r2SCAN meta-GGA gives K₂Pb₂Ge₂O₇ (P3̄) a formation energy of -1.8 eV atom⁻¹.